{"formula": "bcc Mo Σ5 (310)[001] symmetrical tilt grain boundary containing F", "case": "segregant areal density 1.27 nm^-2", "xc": "GGA-PBEsol", "remark": "the same calculation in r2SCAN missed its lab check", "segregation energy from its most stable site in bulk Mo (negative if bound) (most stable site) [eV]": -2.30}
{"formula": "the gas-phase dissociation SnH2F2 → SnHF2 + H", "xc": "r2SCAN-D4//ωB97X-D3(BJ)", "remark": "not checked against measurements", "bond dissociation energy at 0 K [eV]": 2.93}
{"formula": "(111) generalized stacking fault at the midpoint of the 1/6[112̄] shear in an fcc Cu₀.₉₁₇Au₀.₀₈₃ random solid solution", "case": "no segregation", "xc": "r²SCAN", "remark": "not checked against measurements", "generalized stacking fault energy [mJ/m²]": 163}
{"formula": "amorphous WO3 with 4.1 OH per nm² (a model of tungsten's native oxide)", "case": "reaction O-[C3H9Si]* + MoCl5 → O-MoCl4* + [C3H9Si]Cl at a full inhibitor layer of (dimethylamino)trimethylsilane (bound by SiMe3(NMe2) + H* → SiC3H9* + C2H7N; 2.7 per nm²), 1.46 nm² cell", "xc": "r2SCAN+rVV10", "remark": "not checked against measurements; a surface atom is drawn up, over an unknown barrier; one patch of a glass that a learned potential made", "reaction energy (from the separated reactants to the adsorbed products) [eV]": 1.01, "reaction energy (from the separated reactants to the separated products) [eV]": 1.09}
{"formula": "cyclo[CH₂CH₂CH₂CH₂CHCH] surface species on cobalt (0001)", "xc": "r2SCAN+rVV10//rev-vdW-DF2", "remark": "the same calculation in rev-vdW-DF2 missed its lab check", "adsorption energy (negative if bound) [eV]": -1.29, "formation energy (against CH4(g) and H2(g)) [eV]": 4.62}
{"formula": "Ti + Bi system (two neutral atoms in free space)", "case": "lowest-lying state found, measured from the free-atom dissociation limit", "xc": "scalar-relativistic CCSD(T)", "remark": "not checked against measurements", "interaction energy (0.45 Å apart) [eV]": 3328.4, "interaction energy (0.5 Å apart) [eV]": 2432.0, "interaction energy (0.6 Å apart) [eV]": 1360.9, "interaction energy (0.7 Å apart) [eV]": 786.4, "interaction energy (0.8 Å apart) [eV]": 478.1, "interaction energy (0.9 Å apart) [eV]": 304.9}
{"formula": "gas-phase dissociative ionization e⁻ + SeCl(NHMe) → SeCl + NHMe⁺ (rearranged) + 2 e⁻", "xc": "CCSD(T)//ωB97X-D3(BJ)", "remark": "not checked against measurements", "thermochemical threshold energy at 0 K [eV]": 8.48}
{"formula": "V_O near the a-ZrO₂/a-Al₂O₃ interface", "case": "at a depth of 0.5 Å in amorphous Al₂O₃ from interface 2, with 2 Al and 1 Zr nearest neighbors, EF = E_VBM of a-ZrO₂, relative to molecular O₂", "xc": "HISS", "remark": "one site in one model; not checked against measurements", "formation energy (charge +1) [eV]": 2.13, "formation energy (charge 0) [eV]": 5.82}